compound, symmetry, case, functional, remark, result
Cu₂ZnSiSe₂Te₂, C2, -, DFT-r2SCAN, -, lattice constant a 12.78 Å; cell length b 5.761 Å; unit-cell parameter c 5.736 Å; interaxial angle β in the conventional cell 115.9 degrees
L12 TiCo3, Pm-3m, "Ca substituting for Ti, 1 in 8", DFT-r2SCAN, doubtful, lattice constant a 3.620 Å; mean dopant–neighbour distance over the 12 closest atoms 2.649 Å; per-atom volume change ΔV/V_0 2.890 %
YGa₃As₂N₂, Pmm2, -, DFT-r2SCAN, -, lattice constant a 3.588 Å; cell length b 7.999 Å; unit-cell parameter c 4.957 Å; mass per unit volume 5.556 g/cc; mean nearest-neighbour (NN) spacing 2.139 Å; mean interatomic distance between nitrogen and its 3 nearest neighbouring atoms 2.012 Å
Pt₂NiCuAl₆, P3m1, -, DFT-r2SCAN, -, lattice constant a 4.156 Å; unit-cell parameter c 10.08 Å; mass per unit volume 7.423 g/cc; mean nearest-neighbour (NN) spacing 2.466 Å; minimum nearest-neighbour distance 2.373 Å
Ba2CdSe3, Pnma, "Bi substituting for Cd, 1 in 8", DFT-r2SCAN, -, lattice constant a 9.368 Å; cell length b 4.566 Å; unit-cell parameter c 18.03 Å; mean dopant–neighbour distance over the 4 closest atoms 2.867 Å; per-atom volume change ΔV/V_0 1.366 %
Sn₂PtS₂Se₄, P3m1, -, r2SCAN+rVV10, -, lattice constant a 3.730 Å; unit-cell parameter c 17.58 Å
CoIn₂Te₄, C2, -, DFT-PBEsol, -, lattice constant a 8.518 Å; cell length b 12.08 Å; mass per unit volume 6.059 g/cc; mean nearest-neighbour (NN) spacing 2.591 Å; mean interatomic distance between cobalt and its 4 nearest neighbouring atoms 2.496 Å
K₂CN₂, C2/m, "point defect Ba(K), 1 in 14", DFT-r2SCAN, -, lattice constant a 5.838 Å; cell length b 5.756 Å; unit-cell parameter c 5.857 Å; mean dopant–neighbour distance over the 10 closest atoms 3.017 Å; per-atom volume change ΔV/V_0 3.802 %